- H diffusion along the coincidence interface of Ru(0001) with Ta-terminated WC-type TaN(0001), coincidence-site match of 16:13 surface cells, θ = 13.9°, TaN strain 2.2%, 2.2%: r2SCAN meta-GGA (remark: this method missed its lab check; an idealized interface) migration barrier of the interstitial H (along [2-1-10]) 0.87 eV, migration barrier of the interstitial H (along [01-10]) 0.87 eV
- H diffusion along the (11-21)[1-100] symmetric tilt grain boundary in hcp Ru: DFT (PBEsol) (remark: the same calculation in r2SCAN missed its lab check) migration barrier of the interstitial H (along [1-100]) 0.55 eV, migration barrier of the interstitial H (along [11-2-6]) 0.55 eV